First-principles data

Task: estimate the DFT-LDA result for Mg_Zn (site 3 of 3) in YZn12 (C2/m, No. 12) (1 out of 24).
Answer: DOS within ~0.4 eV of EF 0.233 states/eV per atom

Task: estimate the BEEF-vdW result for Nb6WMo5 (Immm, No. 71).
Answer: DOS within ~0.4 eV of EF 0.706 states/eV per atom

Q: What does DFT (PBEsol) give for CoPd2Ni5 (C2/m, No. 12)?
A: The DOS within ~0.4 eV of EF is 1.343 states/eV per atom, the spin polarization near the Fermi level is -58.81 % and the largest local magnetic moment (spin contribution) is 1.775 Bohr magnetons.

Task: estimate the DFT (PBEsol) result for Eu substituting for Ba in Ba4As (I4/m) (1 in 20).
Answer: DOS within ~0.4 eV of EF 1.205 states/eV per atom, spin polarization near the Fermi level 11.76 %, total spin magnetic moment of the cell 7.493 Bohr magnetons and largest local magnetic moment (spin contribution) 6.916 Bohr magnetons

Q: What does HSE03+SOC give for Cu_Ag in SrAgAl6 (P4/mmm, No. 123) (1 out of 4)?
A: The DOS within ~0.4 eV of EF is 0.243 states/eV per atom.

Q: What does MS0 give for Zr_Ti in Ti2Ni3Si4 (P-3m1, No. 164) (1 out of 8)?
A: The DOS within ~0.4 eV of EF is 0.416 states/eV per atom.

Task: estimate the DFT-LDA result for LaFeO3 (Pnma).
Answer: DOS within ~0.4 eV of EF 0.519 states/eV per atom, spin polarization near the Fermi level -58.98 % and largest local magnetic moment (spin contribution) 2.860 Bohr magnetons
As measured, it has an ordered moment of 4.6 μB (for Fe).

Q: What does DFT-LDA give for v_Sc^0 (16-fold site) in Sc3Ni7P4 (C2/m, No. 12) (28-atom simulation cell)?
A: The DOS within ~0.4 eV of EF is 0.621 states/eV per atom.

Task: estimate the r2SCAN meta-GGA result for Cd_Pd in Sr2PdNiAs4 (Pm, No. 6) (1 out of 4) (remark: doubtful: the average over energy may be far from the value at the Fermi level itself, and can even change the other way).
Answer: DOS within ~0.4 eV of EF 0.398 states/eV per atom

Task: estimate the r2SCAN-L result for a neutral In vacancy in NbV4In (F-43m) (24-atom cell) (remark: doubtful: the average over energy may be far from the value at the Fermi level itself, and can even change the other way).
Answer: DOS within ~0.4 eV of EF 1.324 states/eV per atom

Q: What does r2SCAN meta-GGA give for NiAgRuCu2Al5 (Cm, No. 8)?
A: The DOS within ~0.4 eV of EF is 0.332 states/eV per atom.

Q: What does optB88-vdW give for Mg6IrZn (I4/mmm, No. 139)?
A: The DOS within ~0.4 eV of EF is 0.300 states/eV per atom.

Q: What does TM give for Cr substituting for Al in NiAl2O4 (I41/amd) (1 in 8)?
A: The DOS within ~0.4 eV of EF is 0.400 states/eV per atom, the spin polarization near the Fermi level is -94.33 %, the total spin magnetic moment of the cell is 11 Bohr magnetons and the largest local magnetic moment (spin contribution) is 2.803 Bohr magnetons.

Q: What does rMS-RPBEl give for Sc4TeSe3 (Pm-3m)?
A: The DOS within ~0.4 eV of EF is 0.675 states/eV per atom.

Task: estimate the r2SCAN meta-GGA result for Zr substituting for Hf in Sc3HfPd4 (R-3m) (1 in 4).
Answer: DOS within ~0.4 eV of EF 0.716 states/eV per atom

Q: What does r2SCAN meta-GGA give for In_Ir in Hf3Ir2CuAl3 (P31m, No. 157) (1 out of 6)?
A: The DOS within ~0.4 eV of EF is 0.359 states/eV per atom.

Task: estimate the r2SCAN+D4 result for La8P4S3 (C2/m, No. 12).
Answer: DOS within ~0.4 eV of EF 0.541 states/eV per atom

Q: What does HSE06 hybrid DFT give for Si substituting for Ge in Mg2AgGeTe4 (I-42m) (1 in 5)?
A: The DOS within ~0.4 eV of EF is 0.238 states/eV per atom.

Q: What does HSE06 hybrid DFT give for Cr substituting for Ti (3-fold site) in Ti3C2Si (P63/mmc) (1 in 24)?
A: The DOS within ~0.4 eV of EF is 0.273 states/eV per atom.

Q: What does SOGGA give for Te_Cu (site 2 of 2) in orthorhombic Cu3AsS4 (1 out of 12)?
A: The DOS within ~0.4 eV of EF is 0.308 states/eV per atom.

Task: estimate the HSE06 hybrid DFT result for Fe11Si5 (Pm-3m, No. 221).
Answer: DOS within ~0.4 eV of EF 0.404 states/eV per atom, spin polarization near the Fermi level -42.77 % and largest local magnetic moment (spin contribution) 3.097 Bohr magnetons

Q: What does HSE12 give for Au4Sn3 (I-43d, No. 220)?
A: The DOS within ~0.4 eV of EF is 0.302 states/eV per atom.

Task: estimate the SG4 result for Ca3Ir2Si4 (C2/m, No. 12).
Answer: DOS within ~0.4 eV of EF 0.416 states/eV per atom

Q: What does DFT-LDA give for v_Al^0 (next to 8 Al, 1 Ca and 5 Ni) in CaNi5Al7 (Imm2, No. 44) (26-atom simulation cell)?
A: The DOS within ~0.4 eV of EF is 0.511 states/eV per atom.